First-principles data

| Crystal | Space group | Case | Theory | Remark | Result |
|---|---|---|---|---|---|
| gas-phase dissociative ionization e⁻ + NEtMe → CH3NCHCH3⁺ + H + 2 e⁻ | - | parent molecule: ethylmethylaminyl radical | PBE0-D3(BJ)//ωB97X-D3(BJ) | not checked against measurements | thermodynamic threshold energy at 0 K 9.85 eV |
| SiBCN (amorphous, 8 at% H, model formula Si28B24N54C8H10) | - | reaction B-C + H2O → B-OH + H-C of one molecule with one B-C bond, mean over 3 typical bonds | rev-vdW-DF2 on r2SCAN+rVV10 geometries | barely checked against measurements; the glass is a bond-switching model; this glass's gap and easiest reactions may be those of defects; probably about 0.2 eV too low, to judge by coupled cluster on molecules; many such bonds gave no path; at some sites a higher saddle may lie on the way | ETS (vs. free gas + empty glass) 1.19 eV; barrier to reaction from the molecule's energetically most favourable state beside the bond 1.75 eV |
| amorphous In-Zn oxide (In:Zn = 1:3) | - | Zn atom (neighbours O at 1.95, 1.97, 2.03 and 2.04 Å; nearest metal Zn at 2.87 Å), defect-free, quenched sample 1 | r2SCAN meta-GGA | not checked against measurements; a learned potential made the glass | initial-state chemical shift of the Zn 1s binding energy from its mean in the defect-free film 0.19 eV |
| orthorhombic SiZr | #63 | Vac_{Si} center | RPBE | the same calculation in r2SCAN missed its lab check on diffusion in compounds | energy barrier for migration in the a direction, Em 3.62 eV; total activation enthalpy of diffusion along [100], ΔHf + ΔHm, at stoichiometry and 300 °C 5.72 eV; migration barrier along c 0.71 eV; activation enthalpy for diffusion parallel to c, ΔHf + ΔHm, at stoichiometry and 300 °C 2.81 eV |
| native copper oxide modeled as Cu2O(100) with 5.6 bridging OH nm⁻² | - | reaction O-H* + MoCl5 → O-MoCl4* + HCl at a full inhibitor layer of acetylacetone (enol) (bound by Hacac + OH* → C5H7O2* + H2O; 2.8 per nm²), less one molecule per cell,, 1.43 nm² cell, gas at 10 Pa | transition-state theory on r2SCAN+rVV10 | not checked against measurements; an unconfirmed saddle; with estimated vibrations | Arrhenius activation energy at 400 °C, relative to the adsorbed state 0.97 eV; log10 of the attempt frequency for reaction from the adsorbed state in s⁻¹ at 400 °C 13.2; decadic logarithm of the rate coefficient in s⁻¹ for reaction out of the adsorbed state at 400 °C 5.9; log10 of the reaction probability at 400 °C 0.0 |
| amorphous In-Ga-Zn oxide (In:Ga:Zn = 1:1:4) | - | O atom (bonded to 1 Ga and 2 Zn; to 1 In, 1 Ga and 2 Zn without the defect; 2.67 Å from the defect) at an O vacancy holding one H (charge +1; as H on metal; the missing O was bonded to 1 In, 1 Ga and 1 Zn; nearest metals In at 1.8 Å, Zn at 2.5 Å, Ga at 2.6 Å, In at 3.2 Å and Zn at 3.4 Å) | r2SCAN meta-GGA | such values missed their lab check; a learned potential made the glass | ¹⁷O quadrupole coupling constant (C_Q) 5.08 MHz; EFG asymmetry parameter η 0.40 |
| stack of amorphous Al2O3 on β-Ga2O3(-201) | - | interface 1 | r2SCAN meta-GGA | one small model of the interface; the same calculation in HSE06 missed its lab check | valence band offset (VBM of β-Ga2O3 less that of amorphous Al2O3) -0.67 eV; conduction band offset (CBM of amorphous Al2O3 less that of β-Ga2O3) 2.03 eV |
| orthorhombic B3CoMo3 | #63 | r2SCAN structure, axes a < b < c | DFT (PBEsol) | - | Sharvin conductance per unit area through the (001) plane 0.540 ×10¹⁵ S/m²; Sharvin conductance per unit area through the (100) plane 0.498 ×10¹⁵ S/m²; Sharvin conductance per unit area through the (010) plane 0.386 ×10¹⁵ S/m²; Sharvin conductance per unit area through the (110) plane 0.493 ×10¹⁵ S/m²; Sharvin conductance per unit area through the (101) plane 0.505 ×10¹⁵ S/m²; Sharvin conductance per unit area through the (011) plane 0.469 ×10¹⁵ S/m² |
| otherwise H-covered Si(110) | - | reaction Si2H6(g) → Si2H5* + H* (dissociative adsorption) at two bonded surface atoms (bare Ge and bare Ge), 1.25 nm² cell | HSE06-D3(BJ)//r2SCAN+rVV10 with a ωB97M-V cluster correction | not checked against measurements | reactant adsorption energy (negative if bound) -0.50 eV; overall reaction energy, from the separated reactants to the product -1.92 eV |
| cubic CaF2 | #225 | As_{Ca} center | G0W0 from r2SCAN + r2SCAN relaxation energies | an unsure finite-size correction; the host's gap may be too narrow; not converged with the cell's size; not checked against measurements | (3+/+) level relative to the valence band maximum 3.26 eV; (3-/4-) level relative to the valence band maximum 9.57 eV |
| clean NiSi(010) surface (indexed in Pnma with b as the shortest axis) | - | F atom (bonded to W, and to Si of the surface; F-W 2.25 Å, F-surface Si 1.68 Å) of intact adsorbed WF6, coverage 0.89 per nm² | PBEsol ΔSCF on r2SCAN+rVV10 geometries | its lab check passed, but had no case like this; the thin slab distorts; the surface is metastable, as it has a lower form; partly dissociated, with a bond stretched by over 18%; at best metastable, as a reacted form is lower | F 1s binding energy (referenced to the Fermi level, calibrated to one measured line) 686.03 eV |
| amorphous InGaZnO4 of low density (5.53 g/cm³) | - | O atom (neighbours Zn at 1.90 Å (which has 4 O), Ga at 1.95 Å (5 O), Zn at 1.98 Å (4 O), In at 2.32 Å (6 O)), defect-free, quenched sample 1, 1 eV broadening, energy scale calibrated to ZnO's measured peak | r2SCAN with half a core hole | such values missed their lab check; a learned potential made the glass | O K-edge absorption threshold (taken at a cross-section of 0.25 Mb) 532.45 eV; E_centroid (O K-edge XAS, 528–548 eV) 538.98 eV; photon energy of the 1st of 3 absorption maxima at the oxygen K edge 534.6 eV; hν at the 2nd of 3 O K-edge absorption maxima 539.5 eV; photon energy at the 3rd of 3 O K-edge absorption maxima 545.5 eV |